Computed values

LiLaO2 (P21/c) by HSE => calculated bandgap energy 5.24 eV
mercury gallium telluride (C2/m, No. 12) by r²SCAN+rVV10 => ΔHf -0.30 eV/atom
Bi2O12Pb3Si3 (P63/m, No. 176) by DD-r²SCANH with spin-orbit coupling => calculated bandgap energy 4.66 eV
AgBrO2Sr2 (R-3m, No. 166) by r²SCAN+rVV10 => ρ 4.79 g/cc, cohesive energy Ec 4.57 eV/atom
dolomite-type B2MgO6Sn by HSE => net spin moment 0.00 Bohr magnetons per atom
KNaB2O4 (Pmn21) by HSE => net spin moment 0.00 Bohr magnetons per atom
Rb2TaCl6 (I4/mmm) by r²SCAN+rVV10 => current spin polarization along the optimal direction 0.0 %, largest altermagnetic splitting between spin-up and spin-down bands 0.00 eV, average AM spin splitting 0.000 eV
HeAl2F6 (Fd-3m), start: r²SCAN by GW (G0W0@r²SCAN) => calculated bandgap energy 14.44 eV
AsLa2SbTe (P4/nmm, No. 129) by r²SCAN => ΔHf -1.55 eV/atom
GeMn2Te3 (P63/mmc, No. 194) by r²SCAN+rVV10 => maximum on-site magnetic moment 4.37 Bohr magnetons, magnetic polarization J 0.00 T, min(E_non-FM) − EFM -84 meV per magnetic atom
LiAs5O12 (P21/m) by r²SCANh => net spin moment 0.00 Bohr magnetons per atom
CoF6Fe (P-1, No. 2) by r²SCAN+U => calculated direct band gap 2.33 eV